Calculated properties

amorphous HfO2 surface bearing 6.7 OH groups per nm², tetrakis(dimethylamido)hafnium adsorbed on a full inhibitor layer of (3-aminopropyl)triethoxysilane (bound by APTES + H* → SiC7H18NO2* + C2H6O; 1.7 per nm²), 1.19 nm² cell
functional: optB88-vdW//r²SCAN+rVV10
remark: not checked against measurements; one patch of a glass that a learned potential made
molecular adsorption energy, E(surface + molecule) − E(surface) − E(molecule): -1.19 eV

TiN(100) (clean surface), MoCl5 adsorbed on a full inhibitor layer of butylamine (bound by BuNH2 → C4H10N* + ½ H2; 5.6 per nm²), less one molecule per cell,, 1.78 nm² cell
functional: optB88-vdW//r²SCAN+rVV10
remark: not checked against measurements
molecular adsorption energy, E(surface + molecule) − E(surface) − E(molecule): -2.86 eV

bare W(110) slab, tricarbonyl(cycloheptatriene)molybdenum adsorbed on a full inhibitor layer of butanal (bound by butanal → C4H7O* + ½ H2; 4.0 per nm²), 1.48 nm² cell
functional: rev-vdW-DF2//r²SCAN+rVV10
remark: not checked against measurements
molecular adsorption energy, E(surface + molecule) − E(surface) − E(molecule): -0.44 eV